First-principles data

Calculations on N at the O site near the Al$_{0.25}$Ga$_{0.75}$N(0001) interface with Al$_{2}$O$_{3}$ on top (1.0 Å into amorphous Al$_{2}$O$_{3}$ from interface 1, Ga face (0001) of Al$_{0.25}$Ga$_{0.75}$N against Al$_{2}$O$_{3}$, site bonded to 2 Al + 1 Ga) with HSE06 (remark: one site in one model; the glass itself may hold the carrier; a nearby site is lower; a lower state of another sort isn't counted; includes a wider rearrangement of the stack; not converged with the cell's size; this method missed its lab check; includes rebonding) yield a vertical level above valence band of Al0.25Ga0.75N (charge +3 to +2) of 2.63 eV, a relaxation energy after the vertical transition (charge +3 to +2) of 1.96 eV and a mass-weighted displacement ΔQ between the charge states (+3/+2) of 7.5 amu^½ Å.
With HSE06, we obtain for an O vacancy close to the SiO$_{2}$/Al$_{0.25}$Ga$_{0.75}$N interface for the two polar orientations of Al$_{0.25}$Ga$_{0.75}$N (4.4 Å into a-SiO$_{2}$ from interface 1, where SiO$_{2}$ meets the metal-polar (0001) face of Al$_{0.25}$Ga$_{0.75}$N, site with 2 bonds to Si) (remark: one site in one model; includes a wider rearrangement of the stack; not converged with the cell's size; this method missed its lab check; includes rebonding) a vertical level above valence band of Al0.25Ga0.75N (charge 0 to +1) of -0.20 eV, a relaxation energy after the vertical transition (charge 0 to +1) of 3.35 eV and a mass-weighted displacement ΔQ between the charge states (+1/0) of 25.6 amu^½ Å.